Computed values

## gallium niobate (GaNbO4) (P1), P1 ordered phase, 59% dissimilar pairs
optB88-vdW results
remark: doubtful: it includes the strain energy of another functional's geometry
ΔE vs. C2/m order: 76.60 meV per atom

## Ba2OHI (P-1), P-1 order with 43% unlike pairs
r2SCAN50 results
remark: doubtful: it includes the strain energy of another functional's geometry
ΔE vs. C2/m order: -3.719 meV per atom

## ordered Mg0.5Zn0.25Cd0.25O (P1), ordered, space group P1
vdW-DF results
remark: doubtful: it includes the strain energy of another functional's geometry
ΔE vs. C2/m order: 2.681 meV per atom

## Ir4CuAuZn6 intermetallic (C2/m), ordered, space group Immm
vdW-DF2 results
remark: doubtful: it includes the strain energy of another functional's geometry
ΔE vs. C2/m order: -2.505 meV per atom

## SrCaSe4 (Imma)
r2SCAN results
remark: doubtful: it includes the strain energy of another functional's geometry
ΔE vs. C2/m order: -1.701 meV per atom

## SnGeSe2 (Pmmm)
optB88-vdW results
remark: doubtful: it includes the strain energy of another functional's geometry
ΔE vs. C2/m order: 16.97 meV per atom

## V2MoSe6 (vanadium molybdenum selenide) (P1), ordered, space group P1
r2SCAN results
remark: doubtful: it includes the strain energy of another functional's geometry
ΔE vs. C2/m order: -0.985 meV per atom

## Ti3B2O (C2/c)
HSE06 results
remark: doubtful: it includes the strain energy of another functional's geometry
ΔE vs. C2/m order: -27.23 meV per atom

## PbSnTe2 (lead tin telluride) (P-1), ordered, space group P-1
WC results
remark: doubtful: it includes the strain energy of another functional's geometry
ΔE vs. C2/m order: 0.875 meV per atom

## Pb2Cd2SnSe5 (lead cadmium tin selenide) (P-1), P-1 ordered phase, 60% dissimilar pairs
PBEsol results
ΔE vs. C2/m order: 0.270 meV per atom

## ordered Au4AgIn0.5Ga0.5 (P2/m)
PET-MAD-S 1.6 (machine-learned potential) results
ΔE vs. C2/m order: -0.606 meV per atom

## MgY2Zn2Cd2 intermetallic (P1)
HSE03 results
remark: doubtful: it includes the strain energy of another functional's geometry
ΔE vs. C2/m order: 9.497 meV per atom

## ordered CdS0.4Se0.4Te0.2 (P1)
HSE06 results
remark: doubtful: it includes the strain energy of another functional's geometry
ΔE vs. C2/m order: -4.830 meV per atom

## IrSnTe4 (C2/m), P2/m order with 0% unlike pairs
r2SCAN results
ΔE vs. C2/m order: 42.29 meV per atom

## Li2SnI4 (lithium tin iodide) (P1), P1 ordered phase, 38% dissimilar pairs
PET-OMAD-S+D3(BJ) (machine-learned potential) results
ΔE vs. C2/m order: 1.802 meV per atom

## ordered Sc0.4In0.2Ga0.4N (P-1), P-1 ordered phase, 56% dissimilar pairs
B3LYP results
remark: doubtful: it includes the strain energy of another functional's geometry
ΔE vs. C2/m order: -0.913 meV per atom